crystal; symmetry; system; method; remark; result
Ge₂TaV₂W; P4mm, tetragonal; -; optB88-vdW; -; density of states within about 0.2 eV of the Fermi level 0.733 states/eV per atom
As₂Ga₃InSb₂; R3m, rhombohedral; -; r2SCAN; -; density of states within about 0.2 eV of the Fermi level 0.024 states/eV per atom
DyLuO₄; Cm, monoclinic; -; PBEsol+SOC; -; "density of states within about 0.2 eV of the Fermi level 1.179 states/eV per atom; largest spin moment on one atom 4.751 μB; largest orbital moment on one atom, in size 2.516 μB"
BaTe₂Y; R3̄m, rhombohedral; -; PBEsol; -; "density of states within about 0.2 eV of the Fermi level 0.445 states/eV per atom; mean Fermi velocity 5.842 10⁵ m/s; shear modulus (Hill average) 25.65 GPa; Young's modulus (Hill average) 65.34 GPa; elastic constant C11 78.61 GPa; elastic constant C12 23.40 GPa"
CuPt₂Ti; I4/mmm, tetragonal; -; r2SCAN; -; "density of states within about 0.2 eV of the Fermi level 0.420 states/eV per atom; mean Fermi velocity 5.100 10⁵ m/s; Drude plasma energy (mean over directions) 4.830 eV; Drude plasma energy (in the basal plane) 3.957 eV; Drude plasma energy (along c) 6.219 eV; resistivity times mean free path, ρλ (mean over directions) 12.19 10⁻¹⁶ Ω m²"
CaLaPt; Cmcm; -; PBEsol; -; "density of states within about 0.2 eV of the Fermi level 0.820 states/eV per atom; shear modulus (Hill average) 16.72 GPa; Young's modulus (Hill average) 44.22 GPa; Poisson's ratio (Hill average) 0.323; longitudinal speed of sound in a polycrystal 3.048 km/s; transverse speed of sound in a polycrystal 1.559 km/s"
Ag₂CuSiTe₄; I4̄2m, tetragonal; +2% [001] uniaxial strain; HSE06; -; "density of states within about 0.2 eV of the Fermi level 0.399 states/eV per atom; energy relative to the unstrained cell 1.042 meV/atom; uniaxial stress, positive in tension 0.632 GPa"
AuGeIn₂Sr; I4mm, tetragonal; -; r2SCAN; -; density of states within about 0.2 eV of the Fermi level 0.232 states/eV per atom
CaGeIn; C2/m, monoclinic; in the SrInGe lattice; PBEsol; -; "density of states within about 0.2 eV of the Fermi level 0.342 states/eV per atom; Drude plasma energy (mean over directions) 3.539 eV; resistivity times mean free path, ρλ (mean over directions) 27.73 10⁻¹⁶ Ω m²"
MAX-phase CGeV₂; -; under 9 GPa; r2SCAN; -; density of states within about 0.2 eV of the Fermi level 0.570 states/eV per atom
GaNbPd; I4mm, tetragonal; -; HSE06; -; "density of states within about 0.2 eV of the Fermi level 0.331 states/eV per atom; mean Fermi velocity 5.753 10⁵ m/s"
CuIrW₂; Cmmm, orthorhombic; -; optB88-vdW; -; density of states within about 0.2 eV of the Fermi level 0.647 states/eV per atom
NbSiTi; I4/mmm, tetragonal; in the ZrTiSi lattice; r2SCAN; -; density of states within about 0.2 eV of the Fermi level 0.691 states/eV per atom
In₇Sn₃; C2/m, monoclinic; -; HSEsol; -; density of states within about 0.2 eV of the Fermi level 0.407 states/eV per atom
A15 SiV₃; Pm3̄n, cubic; -1% [110] uniaxial strain; MS-PBEl; -; "density of states within about 0.2 eV of the Fermi level 1.458 states/eV per atom; energy relative to the unstrained cell 0.123 meV/atom; uniaxial stress, positive in tension -1.052 GPa"
CNTi₂; Cmc2₁, orthorhombic; -; r2SCAN; doubtful: the average over energy may be far from the value at the Fermi level itself, and can even change the other way; density of states within about 0.2 eV of the Fermi level 0.606 states/eV per atom